Calculated properties

Ca₂PdO₄ (Pbam), calcium-on-palladium antisite defect (Ca(Pd)) by r2SCAN with HSE06 band edges (remark: further charges may be stable) → transition level above valence band (-1/-2) 0.76 eV, transition level below conduction band (-1/-2) 1.68 eV
GaAl3O6 (P-1), Ga vacancy by r2SCAN with HSE06 band edges (remark: further charges may be stable) → transition level above valence band (+3/+2) 0.21 eV, transition level below conduction band (+3/+2) 5.55 eV, transition level above valence band (+2/+1) 1.02 eV, transition level below conduction band (+2/+1) 4.74 eV, transition level above valence band (+1/0) 1.08 eV, transition level below conduction band (+1/0) 4.68 eV